First-principles data

* ordered Sn0.875Ge0.125 (Cm, no. 8): r²SCAN mean atomic volume 33.7 Å³ per atom
* In2Se (P-3m1, no. 164): HSE mean atomic volume 28.2 Å³ per atom
* SrCaAgP (F-43m): MACE-MPA-0 (machine-learned potential) incompressibility 34 GPa
* ordered CdS0.75Se0.25 (I4/mmm, no. 139), +1% axial strain in the [100] direction: HSE computed energy gap 0.84 eV
* B3 BeS, biaxial ε∥ = -2%, (111) plane: GGA-PBEsol strain energy Es 9.074 meV/atom, ⟨σ∥⟩ (tension positive) -5.029 GPa
* CaBiF5 (C2/c): r²SCAN average distance d_avg from Ca to the 8 nearest atoms 2.484 Å
* GaPdLa (Imm2, no. 44): r²SCAN formation energy -0.89 eV per atom
* ZrTaNb (I4mm): HSE (remark: without LO-TO splitting) ω_max(Γ) 197 cm⁻¹
* Ta2TiC2 (Immm, no. 71): HSEsol (remark: without LO-TO splitting) ω_max(Γ) 702 cm⁻¹
* In2Ga2Al2Sb5As (P1): MACE-MPA-0 (machine-learned potential) formation energy -0.17 eV per atom
* NaSbSe2 (R-3m), -1.5% biaxial strain in the (11-20) plane: PET-OMat-S (machine-learned potential) strain energy Es 2.689 meV/atom, ⟨σ∥⟩ (tension positive) -1.089 GPa
* AlIn2Sc2N5 (R3m, no. 160): EV93 (remark: doubtful) directionally averaged hole effective mass (harmonic mean) 0.584 mₑ
* AlTa3C2 (P63/mmc, no. 194), pressurized to 8 GPa: PET-MAD-S 1.6 (machine-learned potential) (remark: without LO-TO splitting) ω_max(Γ) 689 cm⁻¹
* Ag2ZrCl6 (R-3), +2% biaxial strain in the (0001) plane, other dimensions held: DFT-LDA strain energy Es 3.099 meV/atom, ⟨σ∥⟩ (tension positive) 1.009 GPa
* Li6PO5F (F-43m, no. 216): r2SCAN+D4 (remark: without LO-TO splitting) ω_max(Γ) 1056 cm⁻¹
* ZnBeSe2 (P3m1, no. 156), -1.5% axial strain in the [0001] direction: WC strain energy Es 2.118 meV/atom, uniaxial stress (tension positive) -2.114 GPa
* LuKSe2 (P-3m1, no. 164), biaxial ε∥ = +1%, (10-10) plane: r²SCAN strain energy Es 1.509 meV/atom, ⟨σ∥⟩ (tension positive) 0.844 GPa
* Zn5BeSSe5 (Pm, no. 6), pressurized to 0.5 GPa: r²SCAN mean atomic volume 21.1 Å³ per atom
* InNa3Cl6 (R-3, no. 148): r²SCAN a 6.999 Å, cell length c 17.87 Å, mass per unit volume 2.605 g/cc, average nearest-neighbour interatomic distance 2.604 Å, average distance d_avg from Cl to the 4 nearest atoms 2.755 Å
* Pb7S2SeTe4 (R3m, no. 160): GGA-PBEsol mean atomic volume 30.3 Å³ per atom
* Sc2Ba2O5 (P4/mmm, no. 123), pressurized to 9 GPa: HSE (remark: without LO-TO splitting) ω_max(Γ) 802 cm⁻¹
* InAl4NPAs3 (Cm, no. 8): GGA-PBEsol lowest zone-center optical phonon frequency (negative if imaginary) 73.12 cm⁻¹
* ordered Ru5Si0.5Ge0.5 (C2/m, no. 12): LAK (remark: doubtful: it includes the strain energy of another functional's geometry) excess enthalpy over a mechanical mixture of Cmmm Ru5Si and Cmmm Ru5Ge 2.137 meV/atom
* ScYGe2O7 (C2, no. 5), biaxial ε∥ = -0.8%, (001) plane: MACE-MPA-0 (machine-learned potential) lowest zone-center optical phonon frequency (negative if imaginary) 85.71 cm⁻¹
* Al3BP3As (Pmm2), +1% biaxial strain in the (001) plane: r²SCAN (remark: without LO-TO splitting) ω_max(Γ) 628 cm⁻¹
* AlPt2Co2 (C2/m, no. 12): optB88-vdW electronic density of states near the Fermi level (within about 0.2 eV) 0.950 states/eV per atom, spin polarisation of the electronic states near the Fermi level -49.83 %, maximum site-projected spin moment 1.427 μ_B
* GaIn3Zn2O8 (R-3m, no. 166): HISS computed minimum direct band gap 4.140 eV
* GeHfO3 (R3m, no. 160): GGA-PBEsol directionally averaged hole effective mass (harmonic mean) 1.400 mₑ, modulus of rigidity (Hill average) 48.04 GPa, modulus of elasticity (Hill average) 128.0 GPa, elastic tensor component C11 248.4 GPa, elastic tensor component C12 139.6 GPa
* wurtzite MgSe (P63mc): RPA@r2SCAN formation energy -1.52 eV per atom; vs observed: MgSe (rocksalt, Fm-3m): formation enthalpy -272.3 kJ/mol (298 K)
* Rh3Ru (Cmmm, no. 65): BEEF-vdW mean atomic volume 14.2 Å³ per atom
* MoTiNb2 (Cmm2, no. 35): MS-PBEl electronic density of states near the Fermi level (within about 0.2 eV) 1.288 states/eV per atom, ⟨vF⟩ 3.412 10⁵ m/s
* SnMnIn (P4/nmm, no. 129): PBEsol+DMFT largest paramagnetic-state d-shell local moment at long times 3.391 μ_B, max. instantaneous d moment 3.559 μ_B